Simulation summary

- TaSe3 (P21/m): r²SCAN visible light transmittance of a film 10 nm thick 25 %, −ε1/ε2 at 633 nm 0.00, reflectivity at 633 nm 41 %, ΔR between polarizations at 633 nm 26 points
- hexagonal Ge2Sb2Te5 (P-3m1): r²SCAN+D4 visible light transmittance of a film 10 nm thick 9 %, hyperbolic window width ΔE 0.00 eV, CIE 1976 a,b chroma 1, lightness index L* 87, color coordinate a* -1, b* -1
- TiSe5 (Fmm2): r²SCAN+D4 visible light transmittance of a film 10 nm thick 44 %, hyperbolic window width ΔE 0.00 eV, CIE 1976 a,b chroma 9, lightness index L* 72, color coordinate a* 4, b* 8
- 2H-NbSe2 (P63/mmc): r²SCAN visible light transmittance of a film 10 nm thick 48 %, −ε1/ε2 at 633 nm 0.00, reflectivity at 633 nm 31 %, ΔR between polarizations at 633 nm 13 points, mean imaginary relative permittivity ε″ due to interband transitions in the 800–2500 nm range 3.0, mean absorption cross section per unit volume of a small sphere in water at wavelengths from 700 to 1350 nm 3.0 μm² per μm³
- Ca2Al3Zr14N19 (P3m1): r²SCAN visible light transmittance of a film 10 nm thick 43 %, −ε1/ε2 at 800 nm 0.00, reflectivity at 800 nm 57 %, ΔR between polarizations at 800 nm 15 points
- Ta3S2 (Aem2): r²SCAN+rVV10 visible light transmittance of a film 10 nm thick 21 %, −ε1/ε2 at 633 nm 0.00, reflectivity at 633 nm 51 %, ΔR between polarizations at 633 nm 7 points
- ZrTe3 (P21/m): r²SCAN+D4 visible light transmittance of a film 10 nm thick 47 %, hyperbolic window width ΔE 0.25 eV, CIE 1976 a,b chroma 3, lightness index L* 67, color coordinate a* 3, b* 1
- In2BiP (I-42d): r²SCAN visible light transmittance of a film 10 nm thick 31 %, −ε1/ε2 at 633 nm 0.00, reflectivity at 633 nm 44 %, ΔR between polarizations at 633 nm 4 points
- Ca3Y2Te3Se2 (R3m): r²SCAN+rVV10 visible light transmittance of a film 10 nm thick 80 %, −ε1/ε2 at 633 nm 0.00, reflectivity at 633 nm 20 %, ΔR between polarizations at 633 nm 30 points
- Li2Bi2O5 (C2/m): r²SCAN visible light transmittance of a film 10 nm thick 92 %, −ε1/ε2 at 633 nm 0.00, reflectivity at 633 nm 37 %, ΔR between polarizations at 633 nm 77 points, mean imaginary relative permittivity ε″ due to interband transitions in the 800–2500 nm range 12.0, mean absorption cross section per unit volume of a small sphere in water at wavelengths from 700 to 1350 nm 4.2 μm² per μm³
- BiTe (P-3m1): r²SCAN+rVV10 visible light transmittance of a film 10 nm thick 6 %, −ε1/ε2 at 633 nm 0.00, reflectivity at 633 nm 66 %, ΔR between polarizations at 633 nm 6 points, mean imaginary relative permittivity ε″ due to interband transitions in the 800–2500 nm range 21.9, mean absorption cross section per unit volume of a small sphere in water at wavelengths from 700 to 1350 nm 1.7 μm² per μm³
- TaAs2 (C2/m): r²SCAN+rVV10 visible light transmittance of a film 10 nm thick 22 %, −ε1/ε2 at 633 nm 0.00, reflectivity at 633 nm 46 %, ΔR between polarizations at 633 nm 5 points
- Cr2C (Pnnm): r²SCAN visible light transmittance of a film 10 nm thick 22 %, −ε1/ε2 at 633 nm 0.11, reflectivity at 633 nm 61 %, ΔR between polarizations at 633 nm 13 points, mean imaginary relative permittivity ε″ due to interband transitions in the 800–2500 nm range 37.4, mean absorption cross section per unit volume of a small sphere in water at wavelengths from 700 to 1350 nm 3.3 μm² per μm³